Simulation summary

formula  symmetry  system  functional  remark  result
gas-phase dissociative ionization e⁻ + Hf(iPr)(OMe)3 → Hf(iPr)(OMe)2 + OCH3⁺ (rearranged) + 2 e⁻  -  -  PBE0-D3(BJ)//ωB97X-D3(BJ)  not checked against measurements  thermodynamic threshold (T = 0 K) 12.54 eV
Pca21-phase HfO2 doped with 12.5% Y and 6.25% Si (cation-site basis) and containing 3.12% compensating O vacancies (O-site basis)  -  stress-free, one quasi-random Hf26Y4Si2O62 cell  r2SCAN+rVV10  the polar phase is strongly distorted  cell volume normalised by the number of cation sites 33.87 Å³; d_polar, anion average, referenced to fluorite sites 0.208 Å
a-SiO2 with Si-CH3 species at an areal density of 4.1 nm⁻²  -  etch step (*O)3Si(CH3) + HF(g) + NH3(g) → (*O)2SiF(CH3) + *OH + NH3(g) (HF breaking the Si-O back bond, with NH3 as the proton's relay), at the Si that starts bonded to O at 1.61, O at 1.64, O at 1.66 and C at 1.84 Å, whose 1.66 Å bond breaks, 1.45 nm² cell  r2SCAN+rVV10  may include the release of crowding strain; one patch of a glass that a learned potential made; one site of one small amorphous model  Si–F distance of the newly created bond at the product geometry 1.59 Å; O–H distance of the newly created bond at the product geometry 0.96 Å
monoclinic (P21/c) ZrO2 with Al on 12.5% of the cation sites and Mo on 6.25% of the cation sites  -  stress-free, one quasi-random Zr26Al4Mo2O64 cell  r2SCAN+rVV10  not checked against measurements; the monoclinic phase is strongly distorted  one third of the trace of the optical dielectric tensor 4.88
Ru(0001) whose terrace holds 1.0 Cl atoms per nm²  -  etch step *Ru + *Cl → RuCl(g) (the Ru is an adatom, and takes Cl from the terrace), 1.01 nm² cell  rev-vdW-DF2//r2SCAN+rVV10  not checked against measurements; a structure isn't fully relaxed; its electronic state is in doubt  ΔEr for forming the adsorbed products, before they desorb 0.38 eV
BHCl* → BH* + Cl* on Ni(111)  -  -  RPBE//rev-vdW-DF2  the saddle has no imaginary mode on a rigid slab  ETS − EIS, with the adsorbed reactant as initial state 0.64 eV
bare (-111)-oriented monoclinic HfO2 surface  -  one impact of a neutral 25 eV Ar atom, incident along the normal, aimed at a point 0.1 Å from the highest Hf atom, on a line that passes 1.69 Å from O at the top and 0.10 Å from Hf 0.9 Å below the top, slab at 0 K, at the moment of the greatest force on the projectile  r²SCAN  not checked against measurements; one trajectory, not a mean  system potential energy measured from that of the unperturbed target and the free projectile 20.63 eV
Cr + Re system (two neutral atoms in free space)  -  lowest electronic state found, relative to the separate atoms  scalar-relativistic LDA  not checked against measurements  interaction energy at a separation of 0.7 Å 668.1 eV; interaction energy at a separation of 0.8 Å 371.0 eV; interaction energy at a separation of 0.9 Å 210.1 eV
Si–H bond cleavage in SiH(SiH3)2-H (Si cluster model) by H2O in aqueous solution  -  4 further explicit waters, in pure water, associative path  LC-ωPBE-D3(BJ)/SMD//B3LYP-D4  this method missed its lab check; the change with temperature is unreliable  log10(k_Eyring/s⁻¹) per bond at 80 °C in pure water -6.7; log10(k_Eyring/s⁻¹) per bond at 160 °C in pure water -4.8
organosilicate glass (SiCOH) with two methyl groups to three Si (modelled as Si27C18O45H54)  -  reaction Si-CH3 + H2S → Si-SH + CH4 of one molecule with one Si-CH3 bond, at one 1.84 Å bond picked for a low product, with the attacked Si bonded to 3 O and 1 C, and the leaving C to 3 H and 1 Si at angles of 110°, 111° and 111° to the bond, in the product  r2SCAN+rVV10  the glass is a bond-switching model  q_Bader(attacked Si) 3.14 e; Bader charge on the S atom of the molecule -0.70 e
cluster of 2 Fe atoms on the clean Ti termination of TiN(111)  -  lowest flat-lying form  GGA-PBEsol  the slab's magnetism may be an artefact  smallest Fe-Fe separation within the cluster 2.22 Å; distance to the nearest surface Ti atom 2.34 Å; sum of the Bader charges of the cluster atoms -1.22 e; Hirshfeld-partitioned net spin moment on the supported cluster 4.3 μB; binding energy of the cluster to the surface, relative to the free cluster in the same frozen geometry (positive if bound) 7.17 eV
gas-phase EI fragmentation C2F5COF + e⁻ → [CF2CF2CFO]⁺ (rearrangement ion) + F + 2e⁻  -  parent molecule: pentafluoropropionyl fluoride  B2GP-PLYP-D3(BJ)//ωB97X-D3(BJ)  this method's mean absolute error is over its lab check's limit  thermodynamic threshold (T = 0 K) 14.13 eV
amorphous indium gallium zinc oxide with an atomic ratio of In:Ga:Zn = 1:1:2  -  Zn atom (with a share of the trapped electrons; neighbours O at 1.94 and 2.01 Å; nearest metal Zn at 2.50 Å; 3.21 Å from the defect) at an O vacancy holding one H (charge -1; as H on metal; the missing O was bonded to 1 Ga and 2 Zn; nearest metals Ga at 1.8 Å, Zn at 2.0 Å, Zn at 2.6 Å, Zn at 3.2 Å and Zn at 3.7 Å)  r²SCAN  a learned potential made the glass; it may ionize in a larger cell; metals trap two of the electrons, and in HSE06 such forms are almost never as stable as charge +1; includes a lasting rearrangement of the glass  change in s-orbital occupation in the atomic sphere relative to the same atom in the defect-free structure 0.14
a free-standing (110) film of 8 cation layers cut from monoclinic (P21/c) ZrO2  -  with 3 × (O replaced by 2 F) on each face per 39 Å² cell  r2SCAN+rVV10  not checked against measurements; the k-mesh can miss a band edge  EA (bulk band edge, mean of both faces) 5.57 eV
CH3 adlayer on the Cu(111) surface  -  0.9 nm² cell  r2SCAN+rVV10//rev-vdW-DF2  at best metastable in rev-vdW-DF2; a forced packing, past saturation  average binding energy per adsorbate at 11.1 per nm², with negative meaning bound -1.11 eV
non-crystalline In-Ga oxide of metal composition In:Ga = 1:5  -  Ga atom (bonded to 4 O; 2.33 Å from the defect) at interstitial H (charge +1; as a hydroxyl; nearest metals Ga at 2.3 Å, Ga at 2.6 Å, Ga at 2.6 Å, Ga at 2.7 Å and Ga at 2.9 Å)  r²SCAN  not checked against measurements; a learned potential made the glass; without the cell's charged background, about 0.2 eV higher per unit of positive charge; with the core hole its sign may differ  Ga 1s XPS binding energy shift (initial-state approximation) referenced to the mean of all Ga sites in the defect-free film 0.41 eV; initial-state contribution to the Ga 1s binding energy shift, referenced to the same atom with no defect present 0.29 eV
MgZr2  R-3m  r2SCAN structure  r²SCAN  -  average Fermi velocity 5.01 ×10⁵ m/s
amorphous InGaZnO4 (cooled at 270 K/ps)  -  O atom (bonded to 2 In and 1 Ga; 3.19 Å from the defect) at an O vacancy (charge +2; the missing O was bonded to 2 In, 1 Ga and 1 Zn; nearest metals In at 2.3 Å, Zn at 2.5 Å, In at 3.0 Å, Ga at 3.3 Å and Ga at 3.4 Å)  r²SCAN  such values missed their lab check; a learned potential made the glass; includes a lasting rearrangement of the glass  ¹⁷O QCC (C_Q) 5.95 MHz; η (EFG) 0.31
bare NiAl(110)  -  surface Ni atom (bonded to 6 Al and 4 Ni, and to Cl of the adsorbate; 0.1 Å below the adsorbate-free surface's top heavy atom) beside reacted SiH3Cl (split into SiH3 (on Ni) and Cl (on Al and Ni)), coverage 1.08 per nm²  PBEsol ΔSCF on r2SCAN+rVV10 geometries  its lab check passed, but had no case like this; other products may be lower  Ni 2p3/2 XPS peak position on a Fermi-referenced binding-energy scale calibrated with one measured line 852.41 eV; Ni 2p3/2 chemical shift referenced to the substrate's own Ni 2p3/2 line -0.46 eV
α-aluminum(III) oxide  -  hydrogen in an interstitial position, charge 0, spin 1/2, about S6 symmetry, nucleus: Al with 6 O at 1.85 to 1.97 Å, 3.66 Å from the atom with the most spin, mean of 6 alike  PBEsol on HSE06 geometries  this charge is never the stable one  aluminum-27 nuclear quadrupole coupling eQV_zz/h 2.06 MHz; net unpaired spin inside the atomic Voronoi polyhedron 0.003 electrons
bare Cu(111) vs. a-HfO2 (6.7 OH/nm²)  -  initial uptake of tetrakis(tert-butoxo)hafnium after the inhibitor pyridine (100 Pa; a layer with a one-molecule gap in each cell wherever it stays), precursor at 10 Pa  transition-state theory on optB88-vdW//r2SCAN+rVV10 (no better than guessing on published processes)  r2SCAN+rVV10 missed its lab check on sticking probabilities; first steps on ideal surfaces, not a film's selectivity; one patch of a glass that a learned potential made; this approach missed its lab check on selectivity; uptake on Cu(111) is rough  log10 of the ratio of the uptake rate on Cu(111) to that on HfO2 at 150 °C -0.5
ordered Sc0.125Al0.875N  Cm  hafnium on the aluminum site, an ordered alloy, on the 2a site with 4 N neighbours at a mean 1.91 Å, with the pure elements as reservoirs  r2SCAN with HSE06 band edges  not checked against measurements  defect formation energy E^f for a mid-gap Fermi level 0.04 eV; lowest-formation-energy charge state at midgap 1 e
initially clean Si(100)-p(2×2) with buckled dimers after adsorption of 3.4 F atoms per nm²  -  removal of one surface atom as SiF2(g), 1.18 nm² cell  rev-vdW-DF2//r2SCAN+rVV10  not checked against measurements; an upper bound  E_removal (easiest site found, any ligands from the surface) 4.08 eV
Co(0001) at zero adsorbate coverage  -  etch step NF3(g) → 2 F (each on 3 Co) + NF (on 3 Co) (NF3 breaking its N-F bond), 0.84 nm² cell  RPBE//r2SCAN+rVV10  not checked against measurements  activation energy from the adsorbed state 0.02 eV; transition state energy with respect to the separated reactants 0.39 eV; reverse barrier 4.91 eV; overall barrier (largest rise from any state to a later one) 0.39 eV
zinc blende AlN with Zn on 4.17% of the cation sites and Ta on 2.08% of the cation sites  -  stress-free, one quasi-random Al45Zn2TaN48 cell  r2SCAN+rVV10  -  effective CN of Al 4.0; average first-shell bond length of Al 1.890 Å; effective CN of Ta 4.0; average first-shell bond length of Ta 1.937 Å; effective CN of Zn 4.0; average first-shell bond length of Zn 2.017 Å
amorphous-phase AlOF  -  reaction Al* + 3 F* + SiH4(g) → Al vacancy + AlHF2(g) + SiH3F(g) at a top Al atom (originally bonded to 4 F and 2 O), in a rebuilt form of the surface, 1.39 nm² cell  r2SCAN+rVV10  this method missed its lab check on which materials etch; one site of one small amorphous model  energy of the overall reaction per atom removed 6.05 eV
gas-phase reaction BiH2(iBu) → BiH2 + iBu  -  -  a collision-limit estimate on CCSD(T)//PBE0-D3(BJ)  not checked against measurements  log10 k∞ (s⁻¹), upper bound, 200 °C -3.0; log10 k∞ (s⁻¹), upper bound, 300 °C 0.8; log10 k∞ (s⁻¹), upper bound, 400 °C 3.5
dual cation-doped m-Hf0.5Zr0.5O2 (P21/c) with Y on 6.25% and Ce on 3.12% of cation sites and charge-compensating vacancies on 1.56% of O sites  -  stress-free, one quasi-random Zr15Hf14Y2CeO63 cell  GGA-PBEsol  -  mean static dielectric constant at fixed strain 19.6; lowest principal low-frequency permittivity at constant strain, electronic plus ionic 16.7; intermediate principal static κ at fixed strain 20.0; largest principal static relative permittivity ε^S 22.0
C14 Laves phase KNa2  -  r2SCAN structure  PBEsol + Boltzmann transport with a constant mean free path  not checked against measurements; a lower, magnetic state may exist  orbital magnetoresistance with the field perpendicular to the current (three-axis average, field × mean free path = 100 T nm) 4.8 %; orbital magnetoresistance with the field perpendicular to the current (three-axis average, field × mean free path = 1000 T nm) 91 %; longitudinal orbital magnetoresistance Δρ/ρ at Bℓ = 100 T nm, averaged over three axes 2.4 %; longitudinal orbital magnetoresistance Δρ/ρ at Bℓ = 1000 T nm, averaged over three axes 33 %
hydrogen diffusing along a symmetric Σ3 (111)[1-10] tilt grain boundary in BCC molybdenum  -  -  GGA-PBEsol  the same calculation in r2SCAN missed its lab check  Arrhenius activation energy for diffusion along [1-10], including any point-defect formation term 0.64 eV; Arrhenius activation energy for diffusion along [11-2], including any point-defect formation term 0.64 eV; minimum activation energy over directions, referenced to bulk diffusion 0.48 eV; minimum Qgb plus segregation energy, relative to lattice diffusion -0.50 eV
the gas-phase dissociation Ti(NMe2)(OH)2 → Ti(OH)2 + NMe2  -  -  CCSD(T)//ωB97X-D3(BJ)  not checked against measurements  bond dissociation energy at 0 K 3.75 eV
Sn(OH)3-OSn(OH)3 + NH2OH(aq) (Sn–O cleavage, attack via the etchant's O, SnO2 cluster model)  -  3 further explicit waters, etchant at 1 mol/L, a path on which the metal first binds the new group  ωB97M-V/SMD//B3LYP-D4  this method missed its lab check; the metal has fewer neighbors than in many solids, so may react far more easily than its film; the metal may hold too few waters; ωB97M-V's barriers on metals are below measured ones; forms with a further bridge, which can be much lower, were left out  Δ‡G at 25 °C (greatest increase from the reactants or any preceding local minimum) 53.0 kJ mol⁻¹; log10 of the pseudo-first-order Eyring rate constant per bond in s⁻¹ at 25 °C and 1 mol/L etchant 3.5